Calculated properties

Si$_2$V (space group P6$_2$22, No. 180), randomly placed V atoms on Si sites, Si-site fraction 5%, overall site fraction 3.2/100
functional: r²SCAN on PBEsol geometries
approximate V share of the projected DOS at the Fermi level: 94 %
approximate Si share of the projected DOS at the Fermi level: 6 %

dried amorphous SiO$_2$ surface exposing strained Si sites (free OH density 1.4 nm⁻²), reaction O-H* + HfCl4 → O-HfCl3* + HCl, supercell area of 1.45 nm²
functional: r²SCAN+rVV10
remark: this method missed its lab check on barriers; a lower path may exist; one patch of a glass that a learned potential made; the slab has a lower form
activation energy from the adsorbed state: 0.90 eV
apparent barrier (transition state vs. separated reactants): -0.32 eV

second transition state in the aqueous cleavage of the Si-N bond of SiH-NH at a corner of the cage Si4(NH)6, whose other corners bear H (a cluster model of silicon nitride) by HF with H3O⁺, 3 further explicit waters, etchant at 1 mol/L, its parts already together, associative path; at this point: Si-N breaks
functional: ωB97M-V/SMD//B3LYP-D4
WBI of the Si–N bond to the leaving group: 0.20
q$_{IAO}$(central Si): 1.58 e
q$_{IAO}$(leaving N): -0.99 e

gas-phase reaction e + SbH$_2$(NH$_2$) → NH$_2$⁺ + SbH$_2$ + 2e
functional: CCSD(T)//ωB97X-D3(BJ)
remark: not checked against measurements
thermodynamic threshold (T = 0 K): 13.67 eV

bare Ir(111), F atom (bonded to Ir of the surface; one of 2 alike) of reacted F2 (split into 2 × F (on Ir)), coverage 0.98 per nm²
functional: r²SCAN on r²SCAN+rVV10 geometries
remark: other products may be lower
ground-state Bader charge of F: -0.56 e
atoms-in-molecules (AIM) charge on F with the core vacancy present and its charge counted: 0.01 e
Bader electrons gained by the adsorbate upon core-hole creation (overestimates the charge transfer): 0.47

SiMe3(NMe2) adsorbed on Ru(0001), with a full layer of H in fcc hollows, coverage 0.99 per nm², intact
functional: r²SCAN+rVV10
deformation energy of the substrate: 0.00 eV
adsorbate strain energy (distortion/interaction analysis): 0.02 eV
ΔE$_{int}$ of the deformed adsorbate and slab: -0.72 eV
E$_{ads}$,nl (nonlocal dispersion part of the adsorption energy): -0.54 eV

hydroxylated rutile SnO2(110), with 4.7 terminal OH and 4.7 bridging OH per nm², after adsorbing 3.1 HCl per nm², reaction HCl(g) → HCl(surface, split or whole), cell area 1.29 nm²
functional: rev-vdW-DF2//r²SCAN+rVV10
remark: not checked against measurements; sensitive to the slab's thickness
integral reaction energy at this coverage, averaged from zero coverage: -0.98 eV
average reaction energy from 1.6 per nm² to this coverage: -0.88 eV

surface-hydroxylated α-Al$_2$O$_3$(0001) with bridge-bonded OH at an areal density of 15.3 nm⁻², band of the rock of CH3 bonded to Si (mixed with the bend of OH bonded to two Al; the highest in wavenumber of 3 such; 4 modes per cell) at the reacting site after the step O-H* + SiMe3(NMe2) → O-SiMe3* + HNMe2, simulation cell of 1.4 nm²
functional: r²SCAN+rVV10
remark: such values missed their lab check in r2SCAN+rVV10; the product may have lower forms
lowest harmonic frequency in the band: 821 1/cm
highest harmonic normal-mode frequency within the band: 862 1/cm
harmonic wavenumber ν̃ probed by a surface-normal electric field: 854 1/cm
harmonic vibrational wavenumber for polarisation in the surface plane: 836 1/cm

fluorinated monoclinic HfO$_2$($\bar{1}$11) with 18.3 × 10¹⁴ F atoms/cm², one impact of a neutral 25 eV Ar atom, incident along the normal, aimed at a point 0.1 Å from the middle of the widest gap between the top atoms, on a line that passes 1.73 Å from F 1.0 Å above the top and 1.85 Å from F 0.3 Å above the top, slab at 0 K, at the moment of the greatest force on the projectile
functional: PBEsol on r²SCAN geometries
remark: not checked against measurements; one trajectory, not a mean
potential energy with respect to the substrate at rest and the projectile at infinite separation: 17.16 eV

gas-phase dissociative ionization e⁻ + BCl2(NEtMe) → BCl2⁺ + NEtMe + 2 e⁻
functional: ωB97M-V//ωB97X-D3(BJ)
remark: not checked against measurements
thermodynamic threshold (T = 0 K): 12.60 eV

pristine TiN(100), ordered monolayer of the carboxylic acid C13H26O2 (R-COOH → RCOO* + ½ H2, R = dodecyl), surface density 4.48 molecules per nm², 2 in each cell
functional: optB88-vdW on rev-vdW-DF2 geometries
remark: not checked against measurements; noisy by about 0.05 eV
work function of the bare surface: 3.19 eV

gas-phase reaction TaI5 + H2 → TaHI4 + HI
functional: transition-state theory on ωB97M-V//PBE0-D3(BJ)
remark: not checked against measurements
log10 of the rate per molecule in s⁻¹ at a co-reactant partial pressure of 100 Pa and 200 °C: -5.9
log10 of the rate per molecule in s⁻¹ at a co-reactant partial pressure of 100 Pa and 300 °C: -4.3
log10 of the rate per molecule in s⁻¹ at a co-reactant partial pressure of 100 Pa and 400 °C: -3.1

N(CH$_3$)$_2$(a) + N$_2$H$_4$(a) → HN(CH$_3$)$_2$(a) + NH$_2$NH(a) on a Mo(110) surface
functional: harmonic transition-state theory on RPBE//rev-vdW-DF2
base-10 logarithm of the per-site forward rate constant in s⁻¹ at 200 °C and unit coverages: 7.8
base-10 logarithm of the per-site forward rate constant in s⁻¹ at 300 °C and unit coverages: 8.6
base-10 logarithm of the per-site forward rate constant in s⁻¹ at 400 °C and unit coverages: 9.2
lg(k$_{rev}$/s⁻¹) at 300 °C, site-normalised, unit coverages: 3.4

K single atom on free-standing 1L h-BN with a four-atom vacancy cluster (one N plus three neighbours) terminated by 6 H, one per rim atom
functional: RPBE on r²SCAN+rVV10 geometries
remark: the same calculation in r2SCAN+rVV10 missed its lab check
binding energy at the global-minimum site with respect to the free atom, positive if bound: -0.04 eV
saddle-point energy for permeation relative to the free atom: 1.74 eV
energy of the most strongly bound site measured from the adatom state on the pristine sheet: -0.04 eV
energy change from an adatom on the pristine sheet to the transition state for crossing the sheet: 1.67 eV

V_O + 2 H near the amorphous SiO$_2$/amorphous InGaZnO$_4$ interface, model 2, 0.5 Å into the a-InGaZnO$_4$ from interface 1
functional: hybrid DFT (HSE06)
remark: one site in one model; includes a wider rearrangement of the stack; a lower structure may be missing; not checked against measurements
total detachment energy of 2 H to free atoms at unchanged charge state +2: 5.84 eV
binding energy against dissociation into 2 free H atoms (positive = bound), at E$_F$ = E$_C$ of amorphous InGaZnO$_4$: 5.84 eV

a-InGaZnO$_4$ obtained at a quenching rate of 270 K ps⁻¹, O atom (of a hydroxyl; neighbours Zn at 2.05 Å (which has 4 O), In at 2.22 Å (5 O), In at 2.25 Å (6 O); H at 0.966 Å; 0.97 Å from the defect) at interstitial H (charge +1; as a hydroxyl; nearest metals Zn at 2.5 Å, In at 2.8 Å, In at 2.8 Å, Ga at 3.0 Å and In at 3.1 Å)
functional: HSE06 ΔSCF on r²SCAN geometries
remark: a learned potential made the glass; without the cell's charged background, about 0.2 eV higher per unit of positive charge
O 1s BE shift vs. mean O BE of the defect-free film: 1.83 eV

NTa$_2$ (space group P$\bar{3}$m1, No. 164), randomly placed C atoms on N sites, N-site fraction 36%, overall site fraction 12.1/100
functional: DFT-PBEsol
minimum C–C nearest-neighbor distance: 3.08 Å
shortest C–N distance: 3.08 Å
shortest C–Ta distance: 2.16 Å
minimum N–N nearest-neighbor distance: 3.08 Å
shortest N–Ta distance: 2.15 Å
minimum Ta–Ta nearest-neighbor distance: 2.96 Å

a-In–Ga–Zn–O with cation ratio In:Ga:Zn = 5:1:3, O atom (bonded to 2 In, 1 Ga and 1 Zn at 1.85 to 2.34 Å), pristine, quenched model 1
functional: DFT (r2SCAN)
remark: such values missed their lab check; a learned potential made the glass
¹⁷O quadrupole coupling C_Q (eQV_zz/h): -2.70 MHz
EFG asymmetry parameter η: 0.78

AlCu$_3$ (space group Pmmn, No. 59), copper vacancy, mult. 4, site sym. m.., cell with a < b
functional: PBEsol + dilute-defect thermodynamics with r²SCAN vibrations
remark: the same calculation in r2SCAN missed its lab check on diffusion in compounds
base-10 logarithm of the equilibrium number of defects per lattice site at 400 °C in the stoichiometric compound: -8.0
log10 c$_{eq}$ (per lattice site) at 400 °C, Al-rich by 0.2 at.%: -7.9
log10 c$_{eq}$ (per lattice site) at 400 °C, Cu-rich by 0.2 at.%: -8.2

adsorbed niobium cluster of 3 atoms on single-layer MoS$_2$, lowest-energy structure found, unreacted with the surface
functional: DFT-PBEsol
remark: the same calculation in r2SCAN+rVV10 missed its lab check; rests on an intact structure that is metastable against reacting with the surface
energy gain per atom on clustering of isolated adatoms (positive if clustering is favourable): 1.90 eV
ΔE per atom relative to bulk metal: 2.61 eV

gaseous W(tBu)F5
functional: PBE0-D3(BJ)
central-atom-to-ligand W-C distance: 2.162 Å
central-atom-to-ligand W-F distance: 1.850 Å
partial charge on the central W from IAO population analysis: 2.29 e
QTAIM atomic charge q(W) at the central atom: 3.19 e

an adatom of Na on free-standing monolayer 1T-SnS2
functional: r²SCAN+rVV10 + spin-orbit coupling
remark: a shallow level, mostly set by the cell's size; depends on the cell's size; such values missed their lab check
(0/1+) charge transition level above the VBM: 1.57 eV
(0/1+) charge transition level below the CBM: 0.38 eV
position of the +1/0 defect transition level relative to E$_{vac}$: -5.54 eV

OSiO_ads → SiO_ads + O_ads on silicon-terminated NbSi$_2$(10$\bar{1}$2)
functional: RPBE//rev-vdW-DF2
remark: the surface itself rearranges; the barrier may be too low, as DFT didn't follow the whole path
activation energy from the adsorbed reactant: 0.52 eV

aqueous reaction of water with the SiBN model cluster B(OH)$_2$-NHSiH$_3$ that breaks the B–N bond, associative pathway in pure water, 3 extra explicit H2O
functional: LC-ωPBE-D3(BJ)/SMD//B3LYP-D4
remark: this method missed its lab check; the change with temperature is unreliable
log10 k (Eyring, per bond, k in s⁻¹, 80 °C, pure water): 0.0
log10 k (Eyring, per bond, k in s⁻¹, 160 °C, pure water): 0.6

gaseous PtI2⁺, doublet, cation of: platinum diiodide
functional: ωB97X-D3(BJ)
remark: the ion may have a lower form
Hirshfeld charge of the platinum atom: 0.43 e
least positive iodine partial atomic charge (Hirshfeld): 0.19 e
most positive Hirshfeld charge on a single I atom: 0.38 e
Hirshfeld spin population ρ$_{spin}$(Pt): 0.36
lowest Hirshfeld spin population on a single I atom: 0.09
maximum Hirshfeld spin population on a single I atom: 0.55

reaction Mo((CH3)3CN)2(NH)* → Mo((CH3)3CN)(NH)* + (CH3)3CN* on Mo/N-terminated β-Mo2N(001)
functional: RPBE//rev-vdW-DF2
remark: this method puts whole depositions too far uphill; the program warned about an electronic state
reaction energy for separately adsorbed reactants and products: 0.00 eV

the gas-phase ligand exchange SiCl(CH3)3 + BH3 → SiH(CH3)3 + BH2Cl
functional: transition-state theory with Eckart tunneling on PW6B95-D3(BJ)//ωB97X-D3(BJ)
remark: not checked against measurements
log10 of the high-pressure-limit rate constant (cm³ molecule⁻¹ s⁻¹) at 100 °C: -19.2
log10 of the high-pressure-limit rate constant (cm³ molecule⁻¹ s⁻¹) at 200 °C: -18.0
log10 of the high-pressure-limit rate constant (cm³ molecule⁻¹ s⁻¹) at 300 °C: -17.2
log10 of the high-pressure-limit rate constant (cm³ molecule⁻¹ s⁻¹) at 400 °C: -16.6

AlCu$_4$ (space group P2$_1$3, No. 198), structure optimized with r2SCAN
functional: LAK + Boltzmann transport with a constant mean free path
remark: not checked against measurements
[ρ(B) − ρ(0)]/ρ(0) (orbital, B ⊥ J, mean of three axes, Bλ = 100 T nm): 2.2 %
[ρ(B) − ρ(0)]/ρ(0) (orbital, B ⊥ J, mean of three axes, Bλ = 1000 T nm): 48 %
orbital magnetoresistance with field parallel to current (average of three axes, B times mean free path = 100 T nm): 0.97 %
orbital magnetoresistance with field parallel to current (average of three axes, B times mean free path = 1000 T nm): 17 %

amorphous indium zinc oxide with an atomic In:Zn ratio of 1:3, O atom (bonded to 4 Zn at 1.95 to 2.10 Å), pristine, quenched model 4
functional: r²SCAN with semicore states
remark: such values missed their lab check; a learned potential made the glass
¹⁷O quadrupole coupling C_Q (eQV_zz/h): 1.48 MHz

YNiAl3 (space group Pnma), r2SCAN structure, axes b < a < c
functional: DFT-PBEsol
mean Fermi velocity v$_F$: 4.83 ×10⁵ m/s

free pair of neutral magnesium and niobium atoms, classical trajectories on the repulsive branch of the lowest potential curve found, at the stated c.m. energy
functional: scalar-relativistic CCSD(T)
remark: not checked against measurements; less sure, as one determinant describes the pair poorly
elastic momentum-transfer cross section Q$_m$ at 300 eV: 2.06 Å²
elastic momentum-transfer cross section Q$_m$ at 1000 eV: 0.997 Å²
elastic momentum-transfer cross section Q$_m$ at 3000 eV: 0.468 Å²

Si, substitutional arsenic impurity complexed with a fluorine interstitial, charge +1, spin 1/2, about Cs symmetry, nucleus: Si with 4 Si at 2.35 to 2.36 Å, 4.4 Å from the atom with the most spin
functional: hybrid DFT (HSE06)
remark: this charge is never the stable one; probably depends on the cell's size; the isotropic part lacks core polarization
eigenvalue of A(²⁹Si) closest to zero: -22.0 MHz
²⁹Si A-tensor principal component of second-largest magnitude: -22.4 MHz
largest-magnitude principal value of the ²⁹Si hyperfine tensor: -22.8 MHz